DFT results

a regular Hf-O bond near the interface of HfO2 on Ge(001) (1.8 Å into the amorphous HfO2 from interface 1, the upper (001) face of Ge against HfO2, total charge 0, reaction: among the atoms of Hf-O + HF, a step that breaks O-Hf, O-Hf, O-Hf, O-Hf, Hf-O and O-H and forms O-Hf and O-H) was studied in RPBE (remark: one path at one site in one model; a more direct path may be much lower; not checked against measurements), where its apparent activation energy relative to the separated neutral site and gas-phase HF equals 1.01 eV.
oxygen vacancy near the interface of silicon (001) with Si₄O₅N₂ (4.7 Å into the amorphous Si4O5N2 from interface 1, total charge 0, reaction: among the atoms of Si-Si + HF, a step that breaks F-H and forms Si-H and Si-F) was studied in RPBE (remark: one path at one site in one model; a more direct path may be much lower; may include a change elsewhere in the stack; no saddle lies above both ends; not checked against measurements), where its apparent activation energy relative to the separated neutral site and gas-phase HF equals 0.82 eV.